First-principles data

Calculations on Ti$_2$YS$_4$I (P4/mmm) with MACE-MPA-0 (machine-learned potential) (remark: doubtful: it relaxed to a cell whose proportions differ from the given one's by over 8%; without LO-TO splitting) yield a highest Γ-point phonon frequency of 288 1/cm.
With DFT (PBEsol), we obtain for the (11-20) surface of InGaAlN3 (P3m1) (9.8 Å film) an average nearest-neighbor distance of 1.914 Å, a slab thickness between the outermost nuclei of 8.750 Å and a minimum nearest-neighbour distance of 1.809 Å.
Calculations on ZrSiC$_2$ (Cm) with DFT (PBEsol) yield a theoretical density of 4.678 g/cc, an average nearest-neighbor distance of 1.958 Å, a cell parameter a of 21.69 Å, a unit cell dimension b of 3.298 Å, a c lattice constant of 5.834 Å and a β (conventional cell) of 102.7 degrees.
Calculations on Al$_8$Ni$_3$CoFe$_4$ (Pm-3m) with PET-OMat-S (machine-learned potential) yield a transverse sound velocity v$_t$ of the polycrystalline aggregate of 4.253 km s⁻¹ and a Debye temperature derived from elastic moduli of 617.9 K.
With DFT (PBE), we obtain for a substitutional Zr impurity at the Sc site ($\mathrm{Zr_{Sc}}$) (site 2 of 2) in BiSc$_2$LaO$_6$ (R3) (Zr doping level: 25%) a total magnetic moment per cell of 0.969 μB and a maximum site-projected spin moment of 0.135 μB.
With r²SCAN+D3(BJ)-ATM, we obtain for Sn$_3$MgO$_4$ (Cm) (remark: doubtful: it includes the strain energy of another functional's geometry) a formation energy from the elements of -1.5 eV per atom.
With r2SCAN meta-GGA, we obtain for a neutral H interstitial defect ($\mathrm{H_{i}}$) in calcium difluoride (I4/mmm) (+1.5% biaxial (001) strain, 24-atom supercell, Ca-rich conditions) (remark: doubtful: it includes the strain energy of another functional's geometry) a formation energy E$_f$ of 2.5 eV.
Calculations on a neutral Cd vacancy (next to 1 Se and 3 Te) in Cd3SeTe2 (P3m1) (24-atom cell, from the pure elements) with BLYP (remark: doubtful: it includes the strain energy of another functional's geometry) yield a formation energy E$_f$ of 2.1 eV.